Computed values

Q: What does r²SCAN+SOC give for SrPd5Bi2(001) surface [Immm, No. 71] (11.5 Å thick)?
A: The vacuum work function is 4.2 eV.

Task: estimate the hybrid DFT (HSE06) result for Zr4AuIn3(110) surface [P4/mmm, No. 123] (8.8 Å thick).
Answer: vacuum work function 3.9 eV

Task: estimate the DFT (PBEsol) result for TiAu2Al(110) surface [Fm-3m, No. 225] (11.3 Å thick).
Answer: vacuum work function 4.6 eV

Q: What does optB88-vdW give for Sc3ZnN(10-10) surface [R-3c, No. 167] (5.3 Å thick)?
A: The vacuum work function is 2.4 eV.

Q: What does hybrid DFT (HSE06) give for ScAuSn(10-10) surface [P6_3mc, No. 186] (7.8 Å thick)?
A: The vacuum work function is 4.4 eV.

Q: What does r²SCAN+SOC give for the (001) surface of Au5Ag2In3 [C2/c] (5.2 Å film)?
A: The vacuum work function is 4.3 eV.

Q: What does WC give for HfTiTaPd(110) surface [P4mm, No. 99] (11.4 Å thick)?
A: The vacuum work function is 4.2 eV.

Q: What does DFT (PBEsol) give for BaMgAg(001) surface [Pnma, No. 62] (4.5 Å thick)?
A: The vacuum work function is 2.3 eV.

Q: What does DFT-LDA give for Y6Bi5Te(010) surface [C2/m, No. 12] (13.2 Å thick)?
A: The vacuum work function is 3.7 eV.

Task: estimate the r²SCAN+rVV10+SOC result for the (10-10) surface of YAuSi [P-62m] (12.0 Å film).
Answer: vacuum work function 3.0 eV

Task: estimate the vdW-DF-C09 result for the (001) surface of CrCoP [Pnma] (6.6 Å film).
Answer: vacuum work function 4.3 eV

Task: estimate the AM05 result for TaNbMoP3(010) surface [Cm, No. 8] (8.2 Å thick).
Answer: vacuum work function 4.0 eV

Q: What does DFT (r2SCAN) give for a 2D form of Nb5Se2 [I4/mmm, No. 139] (2-layer)?
A: The vacuum work function is 4.1 eV.

Q: What does DFT (PBEsol) give for Mg3Y3Au2Ga(10-10) surface [P-62m, No. 189] (6.6 Å thick)?
A: The vacuum work function is 3.2 eV.

Task: estimate the r²SCAN+SOC result for Mg2Rh3Ge2(10-11) surface [R-3m, No. 166] (10.9 Å thick).
Answer: vacuum work function 4.2 eV

Q: What does DFT (PBEsol) give for V2GaC MAX phase(10-10) surface (5.0 Å thick)?
A: The vacuum work function is 4.4 eV.